Computed values

formula	symmetry	system	functional	remark	result
orthorhombic ordered Sn0.5Ge0.5Se	Pmn2_1	-	GLLB-SC	doubtful	electron band mass 0.24 mₑ
NbReS4	-	sheet, +2.4% biaxial strain in its plane	DFT-r2SCAN	-	electron affinity χ 5.0 eV
trigonal ordered Hf0.2Ti0.8Se2	P-3m1	+1.2% isotropic strain within the (0001) plane	PBE+D3(BJ)	-	out-of-plane strain ε⊥ for the (0001) orientation -0.570 %
tetragonal Sr2AsF	P4/mmm	-2% isotropic strain within the (001) plane	DFT (LDA)	without LO-TO splitting	highest optical phonon frequency at Γ 302 1/cm